Simulation summary

## P on Si's site with added H near the interface of HfO2/SiO2 on Si(001), interface 1 (SiO2 on the upper Si(001) face), 7.2 Å into the Si
HSE results
remark: one site in one model; this method missed its lab check
isotropic P-31 hyperfine coupling of the atom with the most spin (charge state +1): 430.7 MHz